Computed values

## Nb2B3 (Imm2), lattice fixed to that of W2B3
PBEsol results
λ: 0.489
electronic mean free path ℓ at 300 K: 5.348 nm

## TiTa2W3 (P2/m)
r2SCAN results
λ: 0.478
electronic mean free path ℓ at 300 K: 6.611 nm

## RhCu2 (Immm)
r2SCAN results
λ: 0.273
electronic mean free path ℓ at 300 K: 9.476 nm

## Y2Zn3Al (Cm)
r2SCAN results
λ: 0.395
electronic mean free path ℓ at 300 K: 5.734 nm

## Si3C (Pmn2_1)
PBEsol results
remark: doubtful
λ: 0.430
electronic mean free path ℓ at 300 K: 8.785 nm

## TaNbMo (Imma), lattice fixed to that of ZrNbMo
r2SCAN results
λ: 0.335
electronic mean free path ℓ at 300 K: 9.075 nm

## Ta4WMoAg2 (Amm2), lattice fixed to that of Ta4WMoRu2
r2SCAN results
λ: 0.596
electronic mean free path ℓ at 300 K: 3.516 nm

## Ag3Al (Pm-3m)
r2SCAN results
λ: 0.395
electronic mean free path ℓ at 300 K: 14.70 nm